HfCo₆Ga₅ (0 1 0) surface (space group Cmmm), 6.1 Å film by PET-OMat-S (machine-learned potential) => surface energy γ 1.43 J/m2
Co2SnGe (space group P21/c) by HSE (remark: doubtful: it includes the strain energy of another functional's geometry) => enthalpy of formation 0.16 eV atom⁻¹
NbMo₃S₃Se₅ (space group Cm), chlorine at the sulfur position (ClS) (next to 2 Mo and 1 Nb), 1 in 6 by r2SCAN+rVV10 (remark: doubtful: it includes the strain energy of another functional's geometry) => energy of substitution -0.43 eV
NbRh (space group P4/mmm), hafnium at the niobium position (HfNb), 1 in 16 by r²SCAN => electronic density of states near the Fermi level (within about 0.4 eV) 0.824 states/eV per atom